1. BaPb₂Zr₃O₉ (C2, no. 5): r2SCAN energy of mixing from PbZrO3 and BaZrO3 in the Amm2 structure 2.628 meV/atom
2. Ba₂PbZr₃O₉ (C2, no. 5): optB86b-vdW (remark: doubtful: it includes the strain energy of another functional's geometry) energy of mixing from PbZrO3 and BaZrO3 in the Amm2 structure 3.025 meV/atom